DFT results

clean β-Si₃N₄(0001) slab, O atom (bonded to C, and to Si of the surface) of intact adsorbed acetic acid, adsorption density 0.67 nm⁻² by HSE06 ΔSCF on r²SCAN+rVV10 geometries (remark: its lab check passed, but had no case like this; the surface is metastable, as it has a lower form; at best metastable, as a reacted form is lower) -> O 1s XPS binding energy referred to the vacuum level of the surface before adsorption and calibrated to a single measured peak 537.30 eV